Computed values

BaPt₂GeBi in P2₁/m, (010) surface plane, 4.7 Å thick film by HSE06 -> electronic DOS in a window of about ±0.2 eV centered on the Fermi energy 0.471 states/eV per atom
GaInZn₂Sr in I4mm by PBEsol -> electronic DOS in a window of about ±0.2 eV centered on the Fermi energy 0.342 states/eV per atom, Hill shear modulus 25.06 GPa, Hill-averaged Young's modulus 65.23 GPa, elastic tensor component C11 104.4 GPa, elastic tensor component C12 16.19 GPa, elastic tensor component C13 40.94 GPa
GaTi₃ in Pmmn, (001) surface plane, 10.2 Å thick film by r²SCAN -> electronic DOS in a window of about ±0.2 eV centered on the Fermi energy 0.890 states/eV per atom
SnY₂C in R-3m, (11-20) surface plane, 7.2 Å thick film by HSE06 (remark: doubtful) -> electronic DOS in a window of about ±0.2 eV centered on the Fermi energy 0.261 states/eV per atom
AlNiPtCo in R3m by HSE06 -> electronic DOS in a window of about ±0.2 eV centered on the Fermi energy 0.325 states/eV per atom, DOS spin polarization near EF -21.02 %, largest on-site spin moment 1.850 μ_B
ScMnRh2 in Fm-3m, (110) surface, 4.4 Å film by PBEsol+SOC -> electronic DOS in a window of about ±0.2 eV centered on the Fermi energy 0.858 states/eV per atom, largest on-site spin moment 3.510 μ_B, largest orbital moment magnitude on any atom 0.014 μ_B
AgBaF₆ in R-3m, (11-20) surface plane, 7.5 Å thick film by BLYP -> electronic DOS in a window of about ±0.2 eV centered on the Fermi energy 0.514 states/eV per atom
PdY₂Ge₂ in P4/mbm, (100) surface plane, 10.1 Å thick film by r²SCAN -> electronic DOS in a window of about ±0.2 eV centered on the Fermi energy 0.540 states/eV per atom
InNi₂PdSb in P3m1, (11-20) surface plane, 6.3 Å thick film by PBEsol -> electronic DOS in a window of about ±0.2 eV centered on the Fermi energy 0.688 states/eV per atom
TaLaSi₃, slab model of the (11-20) surface, slab thickness of about 9 Å, indexed in the ordered cell, Si atoms nearest the surface replaced with Ga by HISS -> electronic DOS in a window of about ±0.2 eV centered on the Fermi energy 0.454 states/eV per atom
CoMnGe in Pnma, (010) surface plane, 7.4 Å thick film by r²SCAN+rVV10 -> electronic DOS in a window of about ±0.2 eV centered on the Fermi energy 0.513 states/eV per atom, DOS spin polarization near EF -5.17 %, largest on-site spin moment 3.877 μ_B
Au₂PtMg₃ in P4/mmm by r²SCAN+SOC -> electronic DOS in a window of about ±0.2 eV centered on the Fermi energy 0.312 states/eV per atom
SnCuSb₂ in I-42d, (110) surface plane, 10.9 Å thick film by HSE06 -> electronic DOS in a window of about ±0.2 eV centered on the Fermi energy 0.246 states/eV per atom
ordered Hf₀.₈Ti₀.₂N in I4/m, (110) surface plane, 5.0 Å thick film by PBEsol -> electronic DOS in a window of about ±0.2 eV centered on the Fermi energy 0.458 states/eV per atom
RuHfPb₂O₆ in I4/m, (100) surface plane, 8.5 Å thick film by PBEsol -> electronic DOS in a window of about ±0.2 eV centered on the Fermi energy 0.271 states/eV per atom, DOS spin polarization near EF -54.46 %, largest on-site spin moment 1.073 μ_B
Mg₄Sr in I4/m, (110) surface plane, 15.2 Å thick film by HISS -> electronic DOS in a window of about ±0.2 eV centered on the Fermi energy 0.478 states/eV per atom